Relaxed structures from a DFT study of Ag on Hf's site in HfZrO4 (P-1)

They can include metastable forms and reference structures, such as a clean host or a free molecule. Learned potentials proposed many of the starting structures, and made any amorphous part.

A periodic cell (AgHf11O48Zr12, charge -3), relaxed in r2SCAN with forces of up to 0.22 eV/Å left:
72
Lattice="-6.0065 5.1987 -5.2178 -6.0416 -5.2094 -5.2139 -3.3502 0.0228 10.493" pbc="T T T"
O -8.508 -0.897 -6.966
Zr -10.235 0.242 -6.753
Hf -7.332 -2.408 -6.28
Hf -7.319 2.841 -6.276
O -9.042 1.762 -6.004
O -10.934 -1.263 -5.312
O -6.48 -4.049 -5.25
O -6.255 1.332 -5.074
O -11.351 1.306 -5.029
O -8.121 -1.77 -4.362
O -8.059 3.482 -4.385
Hf -9.83 -2.822 -4.126
Ag -4.708 -2.737 -4.068
Hf -9.78 2.396 -4.092
Zr -6.898 -0.254 -3.674
Zr -12.048 -0.213 -3.674
O -8.614 0.877 -3.398
O -10.468 -1.366 -2.709
O -5.302 3.831 -2.707
O -5.441 -1.217 -2.518
O -10.912 1.345 -2.467
O -5.829 1.388 -2.477
O -5.985 -3.976 -2.3
O -12.763 -0.886 -1.761
O -7.729 -0.93 -1.763
O -2.484 -0.847 -1.765
O -7.639 4.293 -1.782
Zr -9.372 0.22 -1.479
Zr -4.247 0.205 -1.498
Zr -14.5 0.273 -1.456
Hf -6.458 -2.392 -1.051
Hf -6.449 2.831 -1.073
O -8.22 -3.44 -0.785
O -8.157 1.726 -0.777
O -3.097 1.8 -0.823
O -10.04 -1.287 -0.095
O -4.868 -1.275 -0.026
O -5.38 1.268 0.137
O -10.477 1.279 0.157
O -7.171 3.435 0.848
O -12.312 -1.804 0.868
O -7.215 -1.747 0.852
Hf -8.958 -2.809 1.111
Hf -8.93 2.408 1.114
Zr -0.823 -0.15 1.515
Zr -11.188 -0.217 1.588
Zr -6.028 -0.217 1.559
O -7.812 -4.387 1.736
O -7.763 0.88 1.808
O -2.646 0.859 1.79
O -12.892 0.685 1.871
O -4.448 -1.357 2.543
O -9.547 -1.338 2.516
O -9.537 3.859 2.558
O -10.055 -3.791 2.722
O -4.939 1.36 2.746
O -10.064 1.386 2.787
O -6.746 -0.829 3.47
Zr -3.322 0.223 3.726
Zr -8.503 0.247 3.753
O -7.247 -3.476 4.202
Hf -5.603 -2.373 4.191
Hf -5.567 2.82 4.165
O -7.289 1.755 4.452
O -3.852 -1.257 5.121
O -9.292 -1.11 5.086
O -9.055 3.937 5.178
O -4.486 1.278 5.343
O -6.102 -1.686 6.021
Hf -8.032 2.405 6.376
Zr -5.113 -0.211 6.774
O -6.884 0.863 7.064

A periodic cell (AgHf11O48Zr12, charge -1), relaxed in r2SCAN with forces of up to 0.21 eV/Å left:
72
Lattice="-6.0065 5.1987 -5.2178 -6.0416 -5.2094 -5.2139 -3.3502 0.0228 10.493" pbc="T T T"
O -8.509 -0.9 -7.007
Zr -10.217 0.153 -6.703
Hf -7.298 -2.422 -6.259
Hf -7.324 2.825 -6.303
O -9.059 1.743 -6.046
O -10.937 -1.284 -5.308
O -6.469 -4.042 -5.224
O -11.378 1.276 -5.078
O -6.261 1.339 -5.091
O -8.137 -1.746 -4.384
O -8.09 3.478 -4.415
Hf -9.838 -2.817 -4.112
Hf -9.819 2.4 -4.125
Zr -12.069 -0.221 -3.668
Zr -6.927 -0.216 -3.745
Ag -4.396 -2.769 -3.476
O -8.654 0.885 -3.432
O -10.463 -1.357 -2.703
O -5.386 -1.241 -2.666
O -5.318 3.857 -2.706
O -10.95 1.36 -2.481
O -5.82 1.382 -2.485
O -5.812 -3.823 -2.445
O -7.647 -0.856 -1.767
O -2.512 -0.861 -1.782
O -7.609 4.366 -1.765
O -12.76 -0.87 -1.745
Zr -9.378 0.231 -1.507
Zr -4.229 0.265 -1.494
Zr -14.503 0.276 -1.434
Hf -6.47 2.828 -1.077
Hf -6.493 -2.353 -1.032
O -8.191 -3.448 -0.801
O -8.198 1.771 -0.803
O -3.083 1.797 -0.815
O -10.013 -1.286 -0.096
O -4.896 -1.262 -0.087
O -10.492 1.256 0.141
O -5.386 1.286 0.137
O -7.207 3.447 0.836
O -12.301 -1.791 0.87
O -7.21 -1.751 0.857
Hf -8.947 -2.831 1.114
Hf -8.946 2.4 1.117
Zr -0.869 -0.185 1.47
Zr -11.106 -0.254 1.556
Zr -6.029 -0.203 1.561
O -7.812 -4.377 1.764
O -12.916 0.679 1.764
O -7.775 0.873 1.798
O -2.642 0.87 1.796
O -9.539 -1.365 2.52
O -4.441 -1.355 2.518
O -9.557 3.846 2.553
O -10.088 -3.826 2.717
O -4.94 1.366 2.744
O -10.077 1.363 2.769
O -6.724 -0.817 3.497
Zr -3.354 0.216 3.718
Zr -8.488 0.243 3.759
Hf -5.647 -2.421 4.171
Hf -5.567 2.824 4.16
O -7.311 -3.438 4.275
O -7.291 1.768 4.453
O -9.267 -1.125 5.098
O -4.031 -1.267 5.153
O -9.077 3.926 5.175
O -4.467 1.281 5.341
O -6.224 -1.831 6.146
Hf -8.028 2.422 6.366
Zr -5.113 -0.188 6.798
O -6.877 0.864 7.045

A periodic cell (AgHf11O48Zr12, charge -1, atomic moments summing to 1.9 μB), relaxed in r2SCAN:
72
Lattice="-6.0065 5.1987 -5.2178 -6.0416 -5.2094 -5.2139 -3.3502 0.0228 10.493" pbc="T T T"
O -8.544 -0.875 -7.016
Zr -10.284 0.249 -6.726
Hf -7.371 -2.392 -6.3
Hf -7.343 2.818 -6.286
O -9.058 1.747 -5.996
O -10.939 -1.272 -5.31
O -6.352 -3.96 -5.165
O -6.256 1.283 -5.093
O -11.364 1.295 -5.027
O -8.133 -1.738 -4.411
O -8.075 3.477 -4.396
Hf -9.84 -2.82 -4.12
Hf -9.782 2.389 -4.097
Zr -6.903 -0.258 -3.674
Zr -12.05 -0.221 -3.663
O -8.623 0.875 -3.391
O -10.465 -1.36 -2.697
O -5.315 3.816 -2.71
O -5.377 -1.364 -2.645
O -5.825 1.342 -2.476
O -10.927 1.354 -2.453
O -5.972 -3.985 -2.315
O -7.661 -0.906 -1.762
O -2.492 -0.863 -1.78
O -7.654 4.291 -1.779
O -12.773 -0.879 -1.749
Zr -14.52 0.224 -1.455
Zr -9.357 0.217 -1.478
Zr -4.247 0.195 -1.505
Hf -6.457 -2.417 -1.059
Hf -6.453 2.82 -1.072
O -8.213 -3.449 -0.759
O -8.165 1.731 -0.764
O -3.07 1.757 -0.817
O -10.041 -1.273 -0.077
O -4.89 -1.278 -0.071
O -5.371 1.275 0.136
O -10.48 1.286 0.156
O -7.223 -1.736 0.847
O -7.198 3.466 0.837
O -12.347 -1.755 0.86
Hf -8.949 -2.795 1.13
Hf -8.926 2.403 1.127
Zr -6.026 -0.221 1.547
Zr -0.848 -0.177 1.537
Zr -11.193 -0.195 1.568
O -7.784 -4.328 1.824
O -7.752 0.89 1.824
O -2.629 0.885 1.802
O -12.92 0.851 1.865
O -9.581 -1.333 2.534
O -4.436 -1.349 2.526
O -9.539 3.869 2.554
O -10.08 -3.817 2.761
O -10.059 1.385 2.778
O -4.936 1.364 2.752
O -6.744 -0.863 3.47
Zr -3.327 0.243 3.723
Zr -8.479 0.251 3.741
Hf -5.528 -2.362 4.15
Hf -5.562 2.826 4.169
O -7.234 -3.487 4.346
O -7.285 1.757 4.457
O -3.944 -1.256 5.132
O -9.187 -1.198 5.129
O -9.099 3.935 5.171
O -4.482 1.297 5.37
O -6.154 -1.726 6.043
Ag -7.976 -2.702 6.211
Hf -8.038 2.398 6.369
Zr -5.111 -0.178 6.797
O -6.88 0.863 7.054

A periodic cell (AgHf11O48Zr12, charge +1), relaxed in r2SCAN with forces of up to 0.12 eV/Å left:
72
Lattice="-6.0065 5.1987 -5.2178 -6.0416 -5.2094 -5.2139 -3.3502 0.0228 10.493" pbc="T T T"
O -8.573 -0.835 -7.073
Zr -10.324 0.256 -6.717
Hf -7.405 -2.352 -6.334
Hf -7.365 2.805 -6.302
O -9.074 1.74 -6.011
O -10.939 -1.265 -5.313
O -6.242 -3.863 -5.08
O -6.254 1.252 -5.126
O -11.373 1.298 -5.025
O -8.13 -1.697 -4.469
O -8.089 3.475 -4.415
Hf -9.84 -2.8 -4.121
Hf -9.782 2.392 -4.114
Zr -12.045 -0.216 -3.662
Zr -6.91 -0.24 -3.688
O -8.625 0.876 -3.398
O -5.353 -1.494 -2.764
O -10.457 -1.349 -2.695
O -5.33 3.807 -2.712
O -5.817 1.315 -2.488
O -10.924 1.36 -2.453
O -5.994 -4.017 -2.298
O -7.598 -0.89 -1.78
O -2.501 -0.865 -1.8
O -7.686 4.277 -1.789
O -12.77 -0.857 -1.742
Zr -14.524 0.183 -1.466
Zr -9.34 0.222 -1.484
Zr -4.231 0.212 -1.506
Hf -6.47 -2.446 -1.061
Hf -6.456 2.817 -1.073
O -8.166 1.735 -0.762
O -3.042 1.748 -0.825
O -8.22 -3.455 -0.737
O -10.034 -1.255 -0.069
O -4.906 -1.273 -0.124
O -10.487 1.3 0.133
O -5.35 1.296 0.128
O -7.227 -1.723 0.837
O -7.217 3.501 0.825
O -12.364 -1.717 0.853
Hf -8.942 -2.777 1.141
Hf -8.927 2.41 1.121
Zr -11.183 -0.168 1.53
Zr -6.018 -0.212 1.519
Zr -0.875 -0.196 1.564
O -7.738 0.911 1.818
O -2.617 0.916 1.809
O -12.979 0.966 1.81
O -7.761 -4.278 1.884
O -9.605 -1.316 2.54
O -4.431 -1.335 2.498
O -9.539 3.887 2.545
O -10.06 1.392 2.748
O -10.095 -3.83 2.799
O -4.933 1.377 2.75
O -6.738 -0.869 3.45
Zr -8.443 0.275 3.705
Zr -3.341 0.261 3.716
Hf -5.496 -2.351 4.104
Hf -5.552 2.836 4.17
O -7.258 -3.46 4.409
O -7.283 1.781 4.449
O -4.027 -1.251 5.143
O -9.084 -1.246 5.147
O -9.139 3.952 5.167
O -4.483 1.317 5.387
O -6.202 -1.755 6.041
Ag -7.961 -2.678 6.123
Hf -8.041 2.407 6.353
Zr -5.121 -0.143 6.811
O -6.883 0.869 7.043

A periodic cell (AgHf11O48Zr12, charge -2, atomic moments summing to 1 μB), relaxed in r2SCAN with forces of up to 0.17 eV/Å left:
72
Lattice="-6.0065 5.1987 -5.2178 -6.0416 -5.2094 -5.2139 -3.3502 0.0228 10.493" pbc="T T T"
O -8.498 -0.893 -6.974
Zr -10.227 0.196 -6.738
Hf -7.302 -2.414 -6.261
Hf -7.326 2.833 -6.293
O -9.056 1.755 -6.034
O -10.932 -1.272 -5.316
O -6.444 -4.029 -5.222
O -11.371 1.288 -5.066
O -6.264 1.331 -5.086
O -8.128 -1.758 -4.37
O -8.08 3.481 -4.406
Hf -9.835 -2.818 -4.12
Hf -9.806 2.401 -4.117
Ag -4.479 -2.741 -3.668
Zr -12.058 -0.218 -3.673
Zr -6.92 -0.229 -3.709
O -8.642 0.886 -3.418
O -10.467 -1.361 -2.707
O -5.313 3.841 -2.708
O -5.434 -1.215 -2.586
O -10.942 1.354 -2.483
O -5.828 1.392 -2.482
O -5.914 -3.889 -2.402
O -7.701 -0.888 -1.756
O -2.503 -0.858 -1.781
O -7.62 4.341 -1.768
O -12.758 -0.872 -1.744
Zr -9.383 0.229 -1.495
Zr -4.239 0.242 -1.499
Zr -14.499 0.279 -1.44
Hf -6.461 2.832 -1.076
Hf -6.48 -2.37 -1.05
O -8.209 -3.444 -0.794
O -8.184 1.756 -0.793
O -3.08 1.794 -0.817
O -10.029 -1.286 -0.091
O -4.889 -1.266 -0.065
O -10.492 1.268 0.15
O -5.384 1.281 0.134
O -7.188 3.438 0.845
O -12.298 -1.821 0.873
O -7.211 -1.756 0.855
Hf -8.95 -2.822 1.114
Hf -8.941 2.403 1.115
Zr -0.845 -0.165 1.491
Zr -11.144 -0.245 1.572
Zr -6.032 -0.208 1.556
O -7.812 -4.383 1.753
O -12.913 0.637 1.803
O -7.775 0.871 1.797
O -2.647 0.862 1.786
O -9.538 -1.358 2.528
O -4.446 -1.357 2.525
O -9.553 3.85 2.553
O -10.076 -3.812 2.725
O -4.942 1.363 2.741
O -10.074 1.372 2.775
O -6.735 -0.819 3.478
Zr -3.341 0.221 3.717
Zr -8.5 0.24 3.758
Hf -5.625 -2.393 4.17
Hf -5.57 2.819 4.16
O -7.279 -3.448 4.253
O -7.297 1.764 4.447
O -3.94 -1.261 5.134
O -9.256 -1.132 5.112
O -9.07 3.932 5.174
O -4.478 1.278 5.342
O -6.175 -1.742 6.061
Hf -8.033 2.413 6.369
Zr -5.109 -0.196 6.783
O -6.888 0.857 7.049

A periodic cell (AgHf11O48Zr12, atomic moments summing to 0.9 μB), relaxed in r2SCAN:
72
Lattice="-6.0065 5.1987 -5.2178 -6.0416 -5.2094 -5.2139 -3.3502 0.0228 10.493" pbc="T T T"
O -8.555 -0.883 -7.032
Zr -10.288 0.242 -6.719
Hf -7.388 -2.368 -6.31
Hf -7.35 2.813 -6.282
O -9.058 1.739 -5.998
O -10.94 -1.283 -5.308
O -6.247 -3.866 -5.075
O -6.256 1.309 -5.095
O -11.365 1.29 -5.02
O -8.146 -1.726 -4.427
O -8.089 3.484 -4.403
Hf -9.844 -2.818 -4.114
Hf -9.783 2.389 -4.105
Zr -12.044 -0.22 -3.661
Zr -6.915 -0.245 -3.702
O -8.632 0.872 -3.395
O -5.359 -1.465 -2.756
O -10.465 -1.356 -2.694
O -5.327 3.795 -2.704
O -5.817 1.31 -2.476
O -10.928 1.357 -2.443
O -5.976 -4.018 -2.295
O -7.608 -0.895 -1.773
O -2.5 -0.872 -1.792
O -7.671 4.277 -1.778
O -12.77 -0.864 -1.736
Zr -9.343 0.212 -1.48
Zr -4.237 0.198 -1.503
Zr -14.514 0.204 -1.448
Hf -6.461 -2.444 -1.069
Hf -6.454 2.809 -1.068
O -8.17 1.734 -0.763
O -3.049 1.725 -0.801
O -8.213 -3.459 -0.748
O -10.029 -1.272 -0.083
O -4.9 -1.284 -0.111
O -5.367 1.276 0.137
O -10.482 1.288 0.15
O -7.221 -1.74 0.839
O -7.21 3.481 0.836
O -12.344 -1.755 0.856
Hf -8.943 -2.791 1.137
Hf -8.926 2.399 1.129
Zr -6.03 -0.225 1.534
Zr -11.183 -0.195 1.553
Zr -0.858 -0.187 1.568
O -7.748 0.889 1.814
O -2.618 0.897 1.817
O -7.768 -4.299 1.87
O -12.93 0.839 1.859
O -9.592 -1.342 2.523
O -4.436 -1.344 2.514
O -9.535 3.872 2.559
O -10.09 -3.841 2.804
O -10.06 1.385 2.77
O -4.933 1.364 2.757
O -6.747 -0.875 3.469
Zr -3.335 0.247 3.723
Zr -8.47 0.269 3.727
Hf -5.505 -2.358 4.133
Hf -5.555 2.827 4.172
O -7.245 -3.469 4.42
O -7.286 1.77 4.452
O -4 -1.259 5.15
O -9.217 -1.157 5.094
O -9.122 3.969 5.18
O -4.478 1.299 5.386
Ag -7.953 -2.675 6.143
O -6.201 -1.749 6.06
Hf -8.034 2.4 6.368
Zr -5.112 -0.163 6.818
O -6.876 0.865 7.052

A periodic cell (AgHf11O48Zr12, charge -2, atomic moments summing to 1 μB), relaxed in r2SCAN with forces of up to 0.10 eV/Å left:
72
Lattice="-6.0065 5.1987 -5.2178 -6.0416 -5.2094 -5.2139 -3.3502 0.0228 10.493" pbc="T T T"
O -8.514 -0.917 -7.001
Zr -10.255 0.214 -6.755
Hf -7.331 -2.431 -6.296
Hf -7.32 2.794 -6.298
O -9.044 1.725 -6.021
O -10.929 -1.303 -5.329
O -6.356 -4.003 -5.187
O -11.351 1.262 -5.054
O -6.25 1.273 -5.1
O -8.112 -1.787 -4.397
O -8.059 3.447 -4.407
Hf -9.822 -2.856 -4.139
Hf -9.774 2.358 -4.113
Zr -12.045 -0.256 -3.695
Zr -6.887 -0.287 -3.678
O -8.605 0.846 -3.411
O -10.458 -1.402 -2.72
O -5.3 3.803 -2.725
O -5.408 -1.293 -2.569
O -10.908 1.311 -2.497
O -5.818 1.348 -2.493
O -5.96 -3.992 -2.336
O -12.753 -0.913 -1.772
O -7.701 -0.949 -1.769
O -2.482 -0.889 -1.789
O -7.638 4.269 -1.784
Zr -14.49 0.216 -1.49
Zr -9.365 0.182 -1.501
Zr -4.248 0.165 -1.519
Hf -6.45 -2.428 -1.072
Hf -6.449 2.79 -1.086
O -8.22 -3.465 -0.801
O -8.168 1.704 -0.792
O -3.062 1.742 -0.83
O -10.034 -1.316 -0.093
O -4.869 -1.311 -0.055
O -10.486 1.243 0.133
O -5.367 1.236 0.12
O -7.174 3.391 0.833
O -12.323 -1.813 0.851
O -7.203 -1.796 0.851
Hf -8.944 -2.847 1.106
Hf -8.929 2.364 1.104
Zr -6.02 -0.251 1.543
Zr -0.83 -0.197 1.515
Zr -11.175 -0.247 1.566
O -7.829 -4.452 1.7
O -12.897 0.742 1.84
O -7.763 0.833 1.792
O -2.631 0.834 1.782
O -9.556 -1.381 2.521
O -4.433 -1.395 2.524
O -9.538 3.817 2.541
O -10.074 -3.851 2.731
O -4.931 1.327 2.732
O -10.056 1.344 2.764
O -6.718 -0.847 3.476
Zr -8.483 0.212 3.739
Zr -3.328 0.198 3.716
O -7.238 -3.492 4.106
Hf -5.574 -2.423 4.129
Hf -5.556 2.787 4.15
O -7.29 1.739 4.432
O -3.93 -1.291 5.129
O -9.205 -1.2 5.115
O -9.077 3.914 5.159
O -4.486 1.252 5.343
O -6.155 -1.792 6.038
Ag -7.969 -2.774 6.282
Hf -8.03 2.374 6.357
Zr -5.111 -0.237 6.774
O -6.883 0.819 7.029

A periodic cell (AgHf11O48Zr12, charge -2, atomic moments summing to 0.9 μB), relaxed in r2SCAN with forces of up to 0.13 eV/Å left:
72
Lattice="-6.0065 5.1987 -5.2178 -6.0416 -5.2094 -5.2139 -3.3502 0.0228 10.493" pbc="T T T"
O -8.531 -0.923 -6.981
Zr -10.244 0.236 -6.752
Hf -7.353 -2.401 -6.284
Hf -7.329 2.835 -6.277
O -9.043 1.751 -5.997
O -10.938 -1.278 -5.312
O -6.365 -3.96 -5.164
O -6.258 1.346 -5.072
O -11.358 1.3 -5.027
O -8.139 -1.763 -4.373
O -8.078 3.492 -4.398
Hf -9.843 -2.827 -4.121
Hf -9.785 2.394 -4.1
Zr -12.047 -0.217 -3.671
Zr -6.913 -0.247 -3.689
O -8.625 0.882 -3.396
O -10.47 -1.361 -2.705
O -5.319 3.811 -2.708
O -5.393 -1.326 -2.635
O -5.826 1.348 -2.472
O -10.925 1.353 -2.455
O -5.97 -3.983 -2.313
O -12.768 -0.878 -1.751
O -7.676 -0.91 -1.763
O -2.491 -0.858 -1.779
O -7.651 4.29 -1.779
Zr -9.362 0.216 -1.478
Zr -4.253 0.195 -1.507
Zr -14.503 0.254 -1.442
Hf -6.454 -2.413 -1.072
Hf -6.451 2.822 -1.073
O -8.211 -3.452 -0.771
O -8.165 1.732 -0.77
O -3.078 1.748 -0.805
O -10.033 -1.286 -0.098
O -4.886 -1.28 -0.069
O -5.385 1.266 0.137
O -10.475 1.281 0.158
O -7.218 -1.743 0.84
O -7.196 3.462 0.837
O -12.325 -1.791 0.856
Hf -8.951 -2.8 1.122
Hf -8.931 2.402 1.122
Zr -6.033 -0.224 1.55
Zr -0.834 -0.16 1.534
Zr -11.195 -0.216 1.588
O -7.786 -4.337 1.805
O -7.757 0.885 1.807
O -2.635 0.873 1.803
O -12.891 0.721 1.884
O -4.446 -1.354 2.528
O -9.558 -1.35 2.518
O -9.533 3.866 2.558
O -10.071 -3.818 2.759
O -10.064 1.388 2.784
O -4.937 1.36 2.75
O -6.752 -0.856 3.473
Zr -3.326 0.234 3.721
Zr -8.499 0.26 3.741
Hf -5.555 -2.367 4.168
Hf -5.563 2.824 4.163
O -7.235 -3.477 4.336
O -7.287 1.759 4.453
O -3.921 -1.26 5.129
O -9.319 -1.085 5.067
O -9.08 3.957 5.177
O -4.478 1.287 5.362
O -6.143 -1.713 6.05
Ag -7.974 -2.664 6.257
Hf -8.033 2.402 6.375
Zr -5.102 -0.184 6.796
O -6.878 0.863 7.056

A periodic cell (AgHf11O48Zr12, charge +1), relaxed in r2SCAN with forces of up to 0.32 eV/Å left:
72
Lattice="-6.0065 5.1987 -5.2178 -6.0416 -5.2094 -5.2139 -3.3502 0.0228 10.493" pbc="T T T"
O -8.602 -0.777 -7.153
Zr -10.319 0.107 -6.561
Hf -7.355 -2.395 -6.282
Hf -7.377 2.791 -6.294
O -9.116 1.73 -6.068
O -6.424 -4.003 -5.256
O -10.968 -1.292 -5.253
O -6.265 1.319 -5.092
O -11.4 1.274 -5.017
O -8.197 -1.672 -4.462
O -8.112 3.488 -4.422
Hf -9.843 -2.817 -4.091
Hf -9.812 2.4 -4.104
Zr -6.923 -0.233 -3.747
Ag -4.435 -2.74 -3.573
Zr -12.092 -0.222 -3.589
O -8.637 0.89 -3.418
O -10.493 -1.349 -2.678
O -5.271 3.895 -2.709
O -5.363 -1.271 -2.624
O -5.823 1.382 -2.477
O -5.713 -3.874 -2.442
O -10.924 1.37 -2.432
O -12.86 -0.991 -1.781
O -7.661 -0.93 -1.82
O -2.523 -0.869 -1.79
O -7.6 4.333 -1.819
Zr -9.338 0.217 -1.503
Zr -4.233 0.268 -1.466
Zr -14.616 0.171 -1.434
Hf -6.484 2.816 -1.07
Hf -6.469 -2.36 -1.007
O -8.157 1.734 -0.765
O -3.096 1.817 -0.808
O -8.113 -3.533 -0.702
O -13.02 1.378 -0.587
O -10.009 -1.294 -0.09
O -4.901 -1.265 -0.055
O -10.426 1.268 0.16
O -5.383 1.296 0.165
O -12.332 -1.73 0.848
O -7.251 -1.677 0.807
O -13.042 0.897 0.784
O -7.264 3.55 0.799
Hf -8.928 -2.829 1.134
Hf -8.908 2.396 1.143
Zr -11.052 -0.267 1.491
Zr -0.866 -0.189 1.464
Zr -6.029 -0.212 1.57
O -2.58 0.936 1.831
O -7.739 0.914 1.871
O -7.698 -4.177 2.041
O -9.585 -1.355 2.508
O -4.423 -1.34 2.54
O -9.571 3.87 2.555
O -10.1 -3.832 2.723
O -4.916 1.343 2.771
O -10.1 1.356 2.762
O -6.796 -0.988 3.456
Zr -3.307 0.237 3.726
Zr -8.491 0.228 3.784
Hf -5.487 -2.351 4.18
Hf -5.579 2.803 4.173
O -7.25 1.676 4.517
O -4.01 -1.269 5.143
O -9.275 -1.168 5.094
O -9.123 3.893 5.177
O -4.435 1.283 5.359
O -6.274 -1.738 6.068
Hf -8.035 2.411 6.375
Zr -5.149 -0.161 6.793
O -6.872 0.899 7.094

A periodic cell (AgHf23O96Zr24, charge +1), relaxed in r2SCAN:
144
Lattice="4.2063 -10.4216 -5.2528 -4.2767 -10.3946 5.2606 -6.9153 -0.0147 -10.4522" pbc="T T T"
Zr -3.593 -10.639 -14.135
O -2.655 -9.243 -12.798
O -4.384 -11.364 -12.27
O -4.273 -6.105 -12.264
Zr -0.979 -10.169 -11.988
Hf -3.158 -12.816 -11.557
Hf -3.15 -7.677 -11.558
O -4.867 -13.908 -11.258
O -4.897 -8.695 -11.256
O -6.675 -16.901 -10.571
O -6.73 -11.728 -10.567
O -1.605 -11.688 -10.584
O -6.701 -6.502 -10.572
O -6.708 -1.283 -10.565
O -2.04 -9.129 -10.302
O -3.895 -6.973 -9.653
Ag -5.553 -18.336 -9.599
O -3.914 -12.179 -9.646
Hf -5.636 -13.252 -9.374
Hf -5.61 -8.047 -9.38
Hf -0.475 -8.03 -9.379
Hf -5.598 -2.828 -9.373
Zr -2.705 -5.449 -8.966
Zr -7.866 -15.872 -8.917
Zr -2.701 -15.791 -8.904
Zr -7.849 -10.659 -8.936
Zr -2.714 -10.65 -8.94
Zr -7.818 -5.436 -8.944
O -4.473 -14.787 -8.672
O -4.45 -9.561 -8.662
O 0.691 -9.54 -8.673
O -4.425 -4.333 -8.67
O -6.298 -17.119 -7.99
O -6.275 -11.795 -7.952
O -1.128 -11.784 -7.966
O -6.222 -6.569 -7.961
O -1.122 -6.566 -7.981
O -6.237 -1.398 -7.949
O -6.759 -14.302 -7.723
O -1.64 -14.269 -7.736
O -6.747 -9.071 -7.729
O -1.614 -9.066 -7.717
O -6.734 -3.872 -7.717
O 1.691 -11.309 -7.062
O -3.442 -16.488 -7.022
O -8.578 -11.297 -7.011
O -3.431 -11.296 -7.018
O -8.54 -6.111 -7.022
O -3.418 -6.08 -7.029
Zr -0.037 -10.204 -6.759
Zr -5.131 -4.965 -6.75
Zr -5.177 -15.413 -6.733
Zr -5.153 -10.206 -6.744
Hf -7.293 -7.581 -6.365
Hf -2.289 -18.014 -6.315
Hf -7.398 -12.818 -6.305
Hf -2.269 -12.809 -6.308
Hf -2.253 -7.6 -6.322
O -9.06 -8.697 -6.058
O -3.959 -3.442 -6.052
O -4.01 -19.079 -6.021
O -9.121 -13.877 -6.019
O -3.997 -13.888 -6.038
O -3.979 -8.668 -6.034
O 1.178 -8.695 -6.05
O -5.858 -16.898 -5.352
O -0.683 -6.488 -5.359
O -0.708 -16.9 -5.344
O -5.84 -11.689 -5.335
O -0.702 -11.696 -5.349
O -5.826 -6.475 -5.328
O -6.315 -14.336 -5.104
O -1.177 -14.34 -5.126
O -6.284 -9.13 -5.12
O -1.152 -9.133 -5.117
O -6.261 -3.916 -5.099
O -1.159 -3.924 -5.135
O 2.135 -6.944 -4.472
O -3 -1.714 -4.459
O -3.035 -17.349 -4.42
O -3.03 -12.153 -4.423
O -8.166 -12.132 -4.421
O 2.107 -12.149 -4.444
O -8.011 -6.986 -4.425
O -3.007 -6.943 -4.423
Hf 0.395 -13.216 -4.156
Hf 0.41 -8.029 -4.151
Hf -4.751 -13.226 -4.131
Hf -4.718 -8.021 -4.123
Hf -4.694 -2.802 -4.141
Zr -1.843 -15.832 -3.713
Zr -6.969 -10.608 -3.721
Zr -1.83 -10.635 -3.712
Zr -1.806 -5.426 -3.718
O 1.576 -14.738 -3.456
O -3.575 -14.734 -3.428
O -8.773 -9.469 -3.444
O -3.556 -9.53 -3.425
O 1.574 -9.535 -3.438
O -3.538 -4.321 -3.433
O -0.259 -16.977 -2.727
O -0.256 -11.767 -2.738
O -5.394 -11.745 -2.735
O -5.344 -6.554 -2.712
O -0.214 -6.566 -2.743
O -0.766 -19.479 -2.476
O -0.734 -14.255 -2.511
O -5.884 -14.237 -2.486
O -0.736 -9.057 -2.503
O -5.868 -9.046 -2.488
O -0.703 -3.852 -2.507
O -2.569 -16.482 -1.792
O -2.557 -11.289 -1.792
O -7.717 -11.245 -1.836
O -2.521 -6.079 -1.794
Zr 0.873 -15.37 -1.563
Zr -4.309 -15.38 -1.511
Zr -4.279 -10.18 -1.507
Zr 0.84 -10.205 -1.53
Zr -4.247 -4.987 -1.503
Zr 0.883 -4.99 -1.534
Hf -1.417 -17.998 -1.094
Hf -6.525 -12.759 -1.094
Hf -1.386 -12.804 -1.092
Hf -1.359 -7.598 -1.089
Hf -1.357 -2.393 -1.079
O -3.102 -13.876 -0.795
O -3.079 -8.67 -0.788
O -3.065 -3.464 -0.8
O -4.947 -11.679 -0.106
O -0.266 -19.486 0.148
O -0.291 -14.369 0.1
O -5.4 -9.118 0.143
O -0.285 -9.144 0.115
O -0.245 -3.925 0.105
O -2.144 -12.144 0.812
O -2.108 -6.939 0.812
Hf -3.859 -13.229 1.096
Hf -3.827 -8.008 1.108
Zr -6.075 -10.617 1.539
O -2.676 -14.739 1.809
O -2.65 -9.51 1.845
O -4.479 -11.755 2.519
Zr -3.417 -10.234 3.723
